| Crystal | Space group | Case | Theory | Remark | Quadrupole coupling eQVzz/h of ⁹¹Zr [MHz] |
|---|---|---|---|---|---|
| monoclinic ZrO2 | P21/c | Y on Zr's site next to interstitial H, charge +1, spin 1/2, about C1 symmetry, nucleus: Zr with 7 O at 2.06 to 2.31 Å, 2.13 Å from the atom with the most spin | r²SCAN on HSE06 geometries | a lower, rearranged state exists; the sign means little, as η is near 1 | -24.5 |